WC gives a sheet of dibismuth triselenide an ionization energy of 5.99 eV.

DFT (PBEsol) gives a sheet of HgGeSe2 (remark: doubtful) an ionization energy of 5.46 eV.